According to HSE06, La on Zr's site in monoclinic ZrO2 (P21/c) (net spin 2 μB at charge +1 and 1 μB at charge 0) (remark: the same atoms are lower as another defect; from an extrapolated curve; such values missed their lab check) has an E(q = +1, R$_{eq}$ of q = 0) − E(q = +1, R$_{eq}$ of q = +1) of 1.15 eV and a Huang–Rhys factor on the q = +1 potential energy surface, starting from the q = 0 structure of 28.
At the harmonic transition-state theory on RPBE//rev-vdW-DF2 level, NH$_3$(ads) → NH$_2$(ads) + H(ads) on Mo(321) at a (CH$_3$)$_3$CN precoverage of 3.0 nm⁻² (slab area 1.67 × 10⁻¹⁴ cm² per cell) (remark: the layer has a lower arrangement that the search missed; counts from the reactant's rearranged layer; the top may be too high, as its layer is in a higher form than the reactant's; the search may have missed a lower arrangement of the layer; any barrier to entering the layer is left out) shows a base-10 logarithm of the reaction probability per incident gas molecule at 300 °C, if not blocked by the layer of -10.3.
According to r²SCAN, NbSi2 (P6222) (C40 structure, in shear on (0001) along [01-10], other stresses relaxed) has a stored elastic energy under 19.7% shear deformation of 231.3 meV atom⁻¹, a stored elastic energy under 20.4% shear deformation of 245.2 meV atom⁻¹, a stored elastic energy under 21% shear deformation of 257.5 meV atom⁻¹, a stored elastic energy under 21.4% shear deformation of 264.7 meV atom⁻¹, a stored elastic energy under 21.9% shear deformation of 272.5 meV atom⁻¹ and a stored elastic energy under 22.8% shear deformation of 285.8 meV atom⁻¹.
At the HISS level, the H-decorated V_O near the interface between amorphous SiO$_2$ and the ($\bar{2}$01) face of β-Ga$_2$O$_3$ (1.0 Å into β-Ga$_2$O$_3$ from interface 1) (remark: one site in one model; shallow levels aren't counted; the passivant doesn't stay bonded at the defect; its depth differs with its charge) shows a stable charge with the Fermi level at the VBM of β-Ga$_2$O$_3$ of 3 e and a thermodynamically stable charge state with Fermi level at the conduction band edge of β-Ga$_2$O$_3$ of 1 e.